Simulation summary

Ag5Zn (Pmmm); r2SCAN; V/N 16.8 Å^3/atom
hexagonal Sc3CoAl3Sn2 (P-62m); PBEsol; V/N 18.6 Å^3/atom
monoclinic Mg2Zn2S3Se (Pm); PET-MAD-S 1.6 (machine-learned potential); V/N 22.0 Å^3/atom
orthorhombic AlCrO2Cl2 (Pmm2); rVV10; G_Hill 34.29 GPa; E_VRH 84.02 GPa; maximum atom-resolved spin moment 2.509 Bohr magnetons; ν (Hill average) 0.225
rhombohedral SrPbCl4 (R-3m), 2/2 superlattice; r2SCAN; V/N 28.5 Å^3/atom
orthorhombic ZnCd4SSe4 (Imm2), +3% [100]/[010] shear strain; MACE-MPA-0 (machine-learned potential); wavenumber of the lowest-lying optical phonon at the Brillouin zone centre (negative if imaginary) 32.70 cm⁻¹
hexagonal CuIn (P6/mmm); PET-OMat-S (machine-learned potential); V/N 19.0 Å^3/atom
TaRu3 (I4/mmm), on the lattice of WRu3; r2SCAN+SOC; theoretical band gap 0.00 eV